DFT results

DFT-r2SCAN run on Ti2NbIn [P4/mmm] (remark: metallic, and in good metals electrons carry most of the heat) finished: electronic heat conductivity λe at 300 K by the Wiedemann–Franz–Lorenz law = 18 W/mK, B/G ratio = 2.06, longitudinal sound velocity = 5.08 km/s, transverse elastic wave velocity vt = 2.76 km/s, average sound velocity = 3.07 km/s, Debye temp. = 347 K, glass limit of κ_lat = 0.85 W/mK
DFT-r2SCAN run on B2 ruthenium aluminide [Pm-3m, cubic] (remark: metallic, and in good metals electrons carry most of the heat) finished: electronic heat conductivity λe at 300 K by the Wiedemann–Franz–Lorenz law = 110 W/mK, B/G ratio = 1.91, longitudinal sound velocity = 6.86 km/s, transverse elastic wave velocity vt = 3.81 km/s, average sound velocity = 4.24 km/s, Debye temp. = 533 K, glass limit of κ_lat = 1.4 W/mK
DFT-r2SCAN run on Hf₂GaC [R3m, rhombohedral] (remark: metallic, and in good metals electrons carry most of the heat) finished: electronic heat conductivity λe at 300 K by the Wiedemann–Franz–Lorenz law = 37 W/mK, B/G ratio = 1.41, longitudinal sound velocity = 5.04 km/s, transverse elastic wave velocity vt = 3.05 km/s, average sound velocity = 3.37 km/s, Debye temp. = 396 K, glass limit of κ_lat = 0.97 W/mK
DFT-r2SCAN run on CaCu₂Zn₃ [P6/mmm, hexagonal] (remark: metallic, and in good metals electrons carry most of the heat) finished: electronic heat conductivity λe at 300 K by the Wiedemann–Franz–Lorenz law = 79 W/mK, B/G ratio = 2.16, longitudinal sound velocity = 4.69 km/s, transverse elastic wave velocity vt = 2.51 km/s, average sound velocity = 2.81 km/s, Debye temp. = 331 K, glass limit of κ_lat = 0.85 W/mK